Computed values

At the HSE level, Sb2S5 [P21] shows a theoretical smallest direct gap of 2.63 eV.